First-principles data

Calculations on In3Ga2AsSb4 (space group Imm2) with MACE-MPA-0+D3(BJ) (machine-learned potential) yield a θ$_{D}$^el of 203.2 K.
Calculations on tetragonal VPd$_{2}$Zn (space group P4/mmm, tetragonal) with DFT (PBEsol) yield a θ$_{D}$^el of 409.9 K.
Calculations on rhombohedral FrICl2 (space group R-3m, no. 166) with DFT (PBEsol) yield a θ$_{D}$^el of 115.2 K.
With PET-OMat-S (machine-learned potential), we obtain for tetragonal Y$_{4}$HfC$_{4}$N (space group I4/m, tetragonal) a θ$_{D}$^el of 478.0 K.
Calculations on monoclinic Sc$_{8}$AgGa$_{2}$ (space group C2/m, monoclinic) with DFT (PBEsol) yield a θ$_{D}$^el of 246.5 K.
With DFT (PBEsol), we obtain for tetragonal PdCuIn$_{4}$ (space group P4/mmm, tetragonal) (remark: doubtful) a θ$_{D}$^el of 239.9 K.
With DFT (PBEsol), we obtain for tetragonal Cs$_{2}$CuMnI$_{6}$ (space group I4/mmm, tetragonal) a θ$_{D}$^el of 122.7 K.
Calculations on cubic Ca$_{2}$SiGeO$_{6}$ (space group Fm$\bar{3}$m, cubic) with MACE-MPA-0 (machine-learned potential) yield a θ$_{D}$^el of 835.5 K.